Computed values

Si(100)-(2×1), with one F on each dimer atom, etch step (*Si)SnF3 + HF(g) → *SiH + SnF4(g) (HF breaking the last Sn-Si back bond; once the site has reacted with 2 F2; Sn in place of the reacting Si atom), 1.18 nm² cell by transition-state theory on rev-vdW-DF2//r²SCAN+rVV10 (remark: r2SCAN+rVV10 missed its lab check on barriers) -> decadic logarithm of the barrier-crossing frequency per vacant site in s⁻¹ from the gas at 1 Torr and 25 °C -20.6, decadic logarithm of the barrier-crossing frequency per vacant site in s⁻¹ from the gas at 1 Torr and 250 °C -10.6, decadic logarithm of the barrier-crossing frequency per vacant site in s⁻¹ from the gas at 1 Torr and 600 °C -5.2, log10(k/s⁻¹) for barrier crossing from the adsorbed state at 25 °C -16.2, log10(k/s⁻¹) for barrier crossing from the adsorbed state at 250 °C -4.0, log10(k/s⁻¹) for barrier crossing from the adsorbed state at 600 °C 2.6